Mo (110), bare, reaction Ru(EtCp)(NC4H4) → C11H12NRu* + H* (by C-H scission; Ru(EtCp)(NC4H4) = (ethylcyclopentadienyl)(pyrrolyl)ruthenium), simulation cell cross-section 1.12 nm² by r²SCAN+rVV10 → atoms-in-molecules (AIM) charge of the reacting Mo atom at the transition state 0.34 e, atoms-in-molecules (AIM) charge of the reacting C atom at the transition state -0.36 e, atoms-in-molecules (AIM) charge of the reacting H atom at the transition state -0.16 e